Simulation summary

Crystal  Symmetry  Method  Remark  Bulk modulus [GPa]
Ta3Nb5  Im-3m, no. 229  PET-OMat-S (machine-learned potential)  -  174
B5N3As2  Cm, no. 8  GFN1-xTB (tight binding)  -  249
Li2CaI4  C2/m, no. 12  SevenNet-0 (machine-learned potential)  -  11
ScGeTe  P4/nmm, no. 129  GGA-PBEsol  -  74
Sc3RhGaAl2SnGe  Pm, no. 6  SevenNet-0 (machine-learned potential)  -  80
Sr3In4Ge2  C2/m, no. 12  PET-OMAD-S (machine-learned potential)  -  39
BaGaAl  P-6m2, no. 187  MACE-MPA-0 (machine-learned potential)  -  35
CaAg2SiSe4  I222, no. 23  SevenNet-0 (machine-learned potential)  -  32
Ti3Ni2  P4/mmm, no. 123  GGA-PBEsol  -  157
Be2MgZn5S8  Amm2, no. 38  MACE-MPA-0 (machine-learned potential)  -  74
CdI2-type silicon disulfide  P-3m1, no. 164  PET-OMat-S+D3(BJ) (machine-learned potential)  -  51
IrRh2In3  Cmmm, no. 65  PET-OMat-S (machine-learned potential)  -  154
TeS  C2, no. 5  PET-OMAD-S+D3(BJ) (machine-learned potential)  doubtful: it relaxed to a cell whose proportions differ from the given one's by over 8%  33
Y3Pt2Ni  P4/mmm, no. 123  GGA-PBEsol  -  112
Sr4Ni2AgAuAl8  Cm, no. 8  MACE-MPA-0 (machine-learned potential)  -  53
Cu4C4N4Se3S  Cm  PET-OMAD-S (machine-learned potential)  -  47